* Ta2WS6, sheet: PBE+SOC (remark: doubtful: it includes the strain energy of another functional's geometry) mixing energy relative to isostructural WS₂ and TaS₂ sheets 11.89 meV atom⁻¹